triclinic SnPb2O4 (P1) was studied in r²SCAN+rVV10, where its Pb–neighbour distance averaged over the 3 closest atoms equals 2.201 angstrom.